Calculated properties

We ran DD-PBE0 on H at an interstitial site in a-InGaZnO4 (site mean, EF set to the CBM, μ = ½E(H2)) (remark: a learned potential made the glass; not checked against measurements; some of its traps are shallow in r2SCAN, and may ionise in a larger cell) and found that its E_f (q = -1) is 0.31 eV. When interstitial H near the amorphous-SiO2-on-amorphous-InGaZnO4 interface (model 2) (3.1 Å inside a-InGaZnO4 from interface 1, coordinated by 1 O (q = +1) or 1 Zn (q = -1), EF = EV of a-InGaZnO4, H2 molecule reference) is calculated with HISS (remark: one site in one model; not checked against measurements), the E_f (q = +1) is -3.73 eV. When Ir(211) with adsorbed P2 is calculated with rev-vdW-DF2 (remark: this method missed its lab check; a pose with a barely broken bond is lower; some starts fell apart, so it may be short-lived), the E_f (vs. PH3(g), H2(g)) is -4.12 eV. When the SiHN(CH3)2 adsorbate on (021)-oriented C49 TiSi2 terminated by its Si plane (lattice constants a < c < b) is calculated with optB88-vdW//rev-vdW-DF2 (remark: the same calculation in rev-vdW-DF2 missed its lab check), the formation energy with CH4(g), NH3(g), SiH4(g) and H2(g) as reference species is 0.52 eV. When Mo(CH3NCH2)(N(CH3)2) adsorbed on Mo(111) is calculated with RPBE//rev-vdW-DF2 (remark: the same calculation in rev-vdW-DF2 missed its lab check), the ΔE_form (ref. Mo(s), CH4(g), NH3(g), H2(g)) is 3.56 eV. We ran DD-PBE0 on nitrogen substituting for oxygen in amorphous gallium zinc oxide with Ga:Zn = 2:1 (on a threefold O site with Ga (1.81, 1.88 Å) and Zn (1.99 Å) neighbors in the defect-free host, Fermi energy at the conduction band edge, with respect to ½N2 and ½O2) (remark: a learned potential made the glass; not checked against measurements, and a related check on crystals missed; one site in one model) and found that its E_f (q = +1) is 6.86 eV and its E_f (q = -1) is 3.04 eV. We ran rev-vdW-DF2 on SiCH2CHCH2 adsorbed on Co/Si-terminated CoSi(100) (remark: this method missed its lab check) and found that its formation energy referenced to gas-phase CH4, SiH4 and H2 is 1.48 eV. We ran HISS on interstitial O in amorphous In-Zn oxide (In:Zn = 1:2) (mean over sites, Fermi level at the conduction band minimum, against ½O2) (remark: a learned potential made the glass; not checked against measurements, and a related check on crystals missed) and found that its E_f (q = 0) is 0.63 eV and its E_f (q = -2) is -1.50 eV.